1. diamond cubic Si, Ge at a substitutional site adjacent to a N interstitial defect (Ge(Si)–N(i)), charge 0, Cs symmetry, local vibrational mode: the highest of 3 found about its light atoms: r²SCAN (remark: further local modes may be missing) mode kinetic energy fraction on the defect N 0.77, fraction of the mode's kinetic energy on a Si atom 1.73 Å from the defect's N atom 0.13, fraction of the mode's kinetic energy on a Si atom 1.76 Å from the defect's N atom 0.06, fraction of the mode's kinetic energy on a Si atom 1.77 Å from the defect's N atom 0.04, tilt of the defect N atom's oscillation direction away from ⟨111⟩ 2 deg
2. α-quartz SiO2 [P3221], P on Si's site next to interstitial H, charge 0, C1 symmetry, local vibrational mode: the 4th highest of 6, in a phonon gap: r²SCAN proportion of the vibrational mode's kinetic energy carried by an O neighbour 1.60 Å away from the P of the defect (greater share of 2 such neighbours) 0.28, modal KE fraction (O neighbour, 1.67 Å from defect P) 0.15, mode kinetic energy fraction on O at 1.60 Å from the defect P atom (lower value of 2 such neighbors) 0.10, modal KE fraction (O neighbour, 1.63 Å from defect P) 0.07, mode kinetic energy fraction on the larger contributor of 2 nearby Si atoms 0.07, mode kinetic energy fraction on the defect P 0.06